Simulation summary

Q: What does ωB97M-V//ωB97X-D3(BJ) give for dissociative electron ionisation of an isolated In(NCO)2 molecule into In(NCO)⁺, neutral NCO and 2 outgoing electrons (remark: not checked against measurements)?
A: The thermodynamic threshold energy at 0 K is 11.00 eV.

Q: What does r2SCAN-D4//ωB97X-D3(BJ) give for the IrCl⁻ + O dissociation channel of electron attachment to an isolated IrOCl molecule (remark: not checked against measurements; a ground state's spin is unsure)?
A: The thermodynamic threshold energy at 0 K is 3.60 eV.

Q: What does ωB97M-V//ωB97X-D3(BJ) give for dissociative electron ionisation of an isolated WO2(OH)2 molecule into WO2(OH)⁺, neutral OH and 2 outgoing electrons (remark: not checked against measurements)?
A: The thermodynamic threshold energy at 0 K is 14.29 eV.

Task: estimate the r2SCAN-D4//ωB97X-D3(BJ) result for the gas-phase ion-pair formation e⁻ + BCl(NMe2)2 → BCl(NMe2)⁺ + NMe2⁻ + e⁻ (remark: not checked against measurements).
Answer: thermodynamic threshold energy at 0 K 10.50 eV

Task: estimate the PBE0-D3(BJ)//ωB97X-D3(BJ) result for the gas-phase dissociative ionization e⁻ + TaMeCl → TaCl + CH3⁺ + 2 e⁻ (remark: not checked against measurements; includes a large, rough spin-orbit shift; a ground state's spin is unsure).
Answer: thermodynamic threshold energy at 0 K 13.19 eV

Task: estimate the r2SCAN-D4//ωB97X-D3(BJ) result for the gas-phase ion-pair formation e⁻ + Mo(allyl)3 → Mo(allyl)2⁺ + allyl⁻ + e⁻ (remark: not checked against measurements).
Answer: thermodynamic threshold energy at 0 K 8.35 eV

Task: estimate the PBE0-D3(BJ)//ωB97X-D3(BJ) result for the gas-phase dissociative ionization e⁻ + Hf(OiPr)2 → Hf(OiPr)⁺ + OiPr + 2 e⁻ (remark: not checked against measurements).
Answer: thermodynamic threshold energy at 0 K 11.02 eV

Task: estimate the ωB97M-V//ωB97X-D3(BJ) result for dissociative ionization of gaseous Nb(O)H into NbO + H⁺ + 2 e⁻ by electron impact (remark: not checked against measurements).
Answer: thermodynamic threshold energy at 0 K 16.23 eV

Task: estimate the ωB97M-V//ωB97X-D3(BJ) result for electron-impact cracking of RuBr3 gas to RuBr2⁺ + Br + 2e⁻ (remark: not checked against measurements; a ground state's spin is unsure).
Answer: thermodynamic threshold energy at 0 K 11.18 eV

Task: estimate the ωB97M-V//ωB97X-D3(BJ) result for the gas-phase dissociative ionization e⁻ + SnH2Me2 → SnHMe2⁺ + H + 2 e⁻ (remark: not checked against measurements).
Answer: thermodynamic threshold energy at 0 K 9.89 eV

Task: estimate the r2SCAN-D4//ωB97X-D3(BJ) result for the gas-phase dissociative electron attachment e⁻ + AlMe(NH3) → Al(NH3)⁻ (as loosely held pieces) + CH3 (remark: not checked against measurements).
Answer: thermodynamic threshold energy at 0 K 2.48 eV

Task: estimate the CCSD(T)//ωB97X-D3(BJ) result for SiH3⁻ formation from Ga(SiH3)3 by gas-phase DEA with loss of neutral Ga(SiH3)2 (remark: not checked against measurements).
Answer: thermodynamic threshold energy at 0 K 1.46 eV

Q: What does PBE0-D3(BJ)//ωB97X-D3(BJ) give for the dissociative attachment process e + TaCl4Br → Br⁻ + TaCl4 in the gas phase (remark: not checked against measurements)?
A: The thermodynamic threshold energy at 0 K is -0.29 eV.

Q: What does PBE0-D3(BJ)//ωB97X-D3(BJ) give for the gas-phase dissociative electron attachment e⁻ + B(OMe) → B⁻ + OCH3 (remark: not checked against measurements)?
A: The thermodynamic threshold energy at 0 K is 5.64 eV.

Task: estimate the r2SCAN-D4//ωB97X-D3(BJ) result for the gas-phase dissociative ionization e⁻ + Ti(NMe2)(OH)3 → Ti(OH)3⁺ + NMe2 + 2 e⁻ (remark: not checked against measurements).
Answer: thermodynamic threshold energy at 0 K 10.21 eV

Task: estimate the r2SCAN-D4//ωB97X-D3(BJ) result for the gas-phase dissociative ionization e⁻ + Hf(OEt)2 → Hf(OEt)⁺ + OEt + 2 e⁻ (remark: not checked against measurements; a structure keeps a stray imaginary mode).
Answer: thermodynamic threshold energy at 0 K 10.85 eV

Q: What does r2SCAN-D4//ωB97X-D3(BJ) give for the gas-phase dissociative electron attachment e⁻ + AlCl2(NMe2) → AlCl(NMe2)⁻ + Cl (remark: not checked against measurements)?
A: The thermodynamic threshold energy at 0 K is 3.45 eV.

Q: What does PBE0-D3(BJ)//ωB97X-D3(BJ) give for the gas-phase dissociative ionization e⁻ + Si(vinyl)F2 → SiF2⁺ + C2H3 + 2 e⁻ (remark: not checked against measurements)?
A: The thermodynamic threshold energy at 0 K is 12.84 eV.

Task: estimate the CCSD(T)//ωB97X-D3(BJ) result for the gas-phase dissociative ionization e⁻ + Pd(allyl)(OH) → Pd(allyl) + OH⁺ + 2 e⁻ (remark: not checked against measurements).
Answer: thermodynamic threshold energy at 0 K 16.55 eV

Q: What does B2GP-PLYP-D3(BJ)//ωB97X-D3(BJ) give for the gas-phase ion-pair formation e⁻ + SnHCl2 → SnCl2⁺ + H⁻ + e⁻ (remark: not checked against measurements)?
A: The thermodynamic threshold energy at 0 K is 10.35 eV.

Q: What does ωB97M-V//ωB97X-D3(BJ) give for electron-impact cracking of CrBr3 gas to CrBr2⁺ + Br + 2e⁻ (remark: not checked against measurements)?
A: The thermodynamic threshold energy at 0 K is 11.63 eV.

Task: estimate the r2SCAN-D4//ωB97X-D3(BJ) result for the gas-phase dissociative ionization e⁻ + SiHClI2 → SiHClI + I⁺ + 2 e⁻ (remark: not checked against measurements).
Answer: thermodynamic threshold energy at 0 K 13.32 eV

Q: What does ωB97M-V//ωB97X-D3(BJ) give for the electron-induced cleavage of a free Al(GeH3)Cl2 molecule into neutral AlCl2, the GeH3⁺ fragment ion and 2 outgoing electrons (remark: not checked against measurements)?
A: The thermodynamic threshold energy at 0 K is 10.87 eV.

Q: What does PBE0-D3(BJ)//ωB97X-D3(BJ) give for the PbOCl⁻ + Cl dissociation channel of electron attachment to an isolated PbOCl2 molecule (remark: not checked against measurements)?
A: The thermodynamic threshold energy at 0 K is -1.30 eV.